## CoAg in P2/m
MACE-MPA-0 (machine-learned potential) results
volume: 14.6 Å3/atom